Calculated properties

We ran CCSD(T)-corrected RPA+rSE//r2SCAN+rVV10 on SiMe3Cl adsorbed on bare α-quartz SiO2(0001), closed by siloxane bridges (coverage 0.70 per nm², intact) (remark: not checked against measurements) and found that its adsorption energy, defined as E(adsorbate/surface) − E(surface) − E(free adsorbate) is -0.29 eV.
We ran transition-state theory on rev-vdW-DF2//r2SCAN+rVV10 on tetrakis(dimethylamido)hafnium adsorbed on a full inhibitor layer of ethanethiol (bound by EtSH + OH* → C2H5S* + H2O; 3.3 per nm²), less one molecule per cell, on amorphous HfO2 surface with an OH density of 6.7 nm⁻² (1.19 nm² surface unit cell) (remark: not checked against measurements; one patch of a glass that a learned potential made; with estimated vibrations) and found that its activation energy for molecular desorption from the Arrhenius equation at 250 °C is 0.95 eV, its log10 of the molecular desorption rate constant in s⁻¹ at 150 °C is 7.8, its log10 of the molecular desorption rate constant in s⁻¹ at 250 °C is 9.9 and its log10 of the molecular desorption rate constant in s⁻¹ at 350 °C is 11.4.
When an As atom occupying a Ga lattice site in wurtzite GaN (overall spin moment 0 μB when the defect charge is +2, 1 μB when it is +1) is calculated with HSE06 (remark: one charge is never the lowest (negative U); from an extrapolated curve; such values missed their lab check), the Franck–Condon shift dFC in charge state +1, from the geometry of charge state +2 is 0.84 eV and the Huang–Rhys factor in charge state +1, starting from the geometry of charge state +2 is 19.
When the reaction APTES → C9H22NO3Si* + H* (by N-H scission; APTES = (3-aminopropyl)triethoxysilane) on amorphous Al2O3 surface with an OH density of 7.2 nm⁻² (1.11 nm² surface unit cell) is calculated with HSE06-D3(BJ)//r2SCAN+rVV10 (remark: not checked against measurements; one patch of a glass that a learned potential made; the slab has a lower form), the reaction energy to the adsorbed products, relative to the separated reactants is -1.02 eV.